First-principles data

Ba2CuAuO4 [P4/mmm] (-1% biaxial strain in the (100) plane) was studied in PBEsol, where its spin polarisation near the Fermi level equals -24.30 %, its largest local spin magnetic moment μ_spin equals 0.135 μ_B, its energy relative to the unstrained structure equals 1.534 meV per atom and its average in-plane stress (tensile positive) equals -1.479 GPa.
tetragonal TiHfSb [I4/mmm, No. 139] was studied in HSE03, where its average volume per atom equals 21 Å³ per atom.
tetragonal HfCuSi₂ [P4/nmm, No. 129] was studied in HSE06, where its formation enthalpy equals -0.5 eV atom⁻¹.
rhombohedral Cd₂Zn₃S₃Se₂ [R3m, No. 160] was studied in HISS+SOC, where its theoretical smallest direct gap equals 2.037 eV and its directional harmonic mean hole mass ⟨1/mh*⟩⁻¹ equals 0.417 mₑ.
Within r2SCAN, monoclinic BeCd₄Se₂Te₃ [Cm, No. 8] (remark: without LO-TO splitting) is found to have a maximum zone-center phonon frequency (no LO-TO splitting) of 468 cm^-1.
Within LDA, Fe5CoAl3Si3 [Imm2] is found to have a DOS within ~0.4 eV of EF of 0.657 states/eV per atom.
Within r²SCAN+D4, tetragonal Sr₂CaGaN₃ [P4/mmm, No. 123] (remark: doubtful: so small a gap may close between the k-points) is found to have a theoretical band-gap energy of 0.0 eV.
GaAlN2 [Cm] (+1.5% uniaxial strain along [100]) was studied in PBEsol, where its energy relative to the unstrained structure equals 2.154 meV per atom and its longitudinal stress in uniaxial tension (+) or compression (−) equals 4.218 GPa.
rhombohedral Ca₂Au₃Si [R3̄m, No. 166] was studied in r2SCAN, where its resistivity ρ at 300 K equals 19 μΩ cm.
SnGeSeTe [R3m] was studied in WC, where its directional harmonic mean hole mass ⟨1/mh*⟩⁻¹ equals 0.210 mₑ.
tetragonal PdCuAsSe [P4/nmm, No. 129] was studied in PBEsol+DMFT, where its long-time d-shell moment in the paramagnet (maximum over sites) equals 0.023 μ_B, its largest instantaneous d-electron local moment equals 0.825 μ_B and its quasi-particle mass in units of the bare band mass equals 1.016.
Within mBEEF, rhombohedral CaNi₄O₈ [R3̄m, No. 166] (+1% biaxial strain in the (0001) plane) is found to have a total magnetic moment per atom of 0.2 μB/atom.
CrIrTe [Cmcm] (+3.6% shear strain between [010] and [001]) was studied in PBEsol, where its DOS within ~0.2 eV of EF equals 0.404 states/eV per atom.
Within PBEsol, tetragonal Pb₂Si [I4̄m2, No. 119] is found to have an elastic stiffness c33 of 50.60 GPa, an elastic stiffness c44 of 16.76 GPa, a Poisson's ratio νH in the Hill approximation of 0.354, an isotropic aggregate VP of 2.770 km s⁻¹, a shear sound speed (polycrystalline) of 1.316 km s⁻¹ and a ΘD (elastic) of 137.0 K.
Within PBEsol, triclinic Mg₃Hf₄Zr₂ [P1̄, No. 2] is found to have a formation enthalpy of 0.0 eV atom⁻¹.
KNa2LaI6 [R3] (+0.5% biaxial strain in the (0001) plane) was studied in r2SCAN, where its average volume per atom equals 44 Å³ per atom.